Calculated properties

formula; space group; system; method; calculated energy band gap [eV]
Li2AgF6; P42/mnm; (100) surface, 4.7 Å film; DFT (PBE); 0.00
rhombohedral ordered MgS0.5Se0.5; R-3m, #166; -; DFT (LDA); 1.79
(110) zincblende Si0.5Sn0.5 surface; -; 8.6 Å film, hydrogen-capped; GLLB-SC; 1.94
hexagonal MoSeTe; P63mc, #186; -; vdW-DF-C09; 0.55
Cu3In2AlO6; C2/m; (100) surface, 14.1 Å film; revPBE+D3(BJ); 0.20
cubic Ag3Ta; Pm-3m, #221; -; DFT (PBE); 0.00
CoAgAl2; P4/mmm; (110) surface, 8.1 Å film; DFT (PBE); 0.00
(11-20) rhombohedral ordered Sn0.5Ge0.5Se0.5Te0.5 surface; R3m, #160; 4.2 Å film; DFT (LDA); 0.78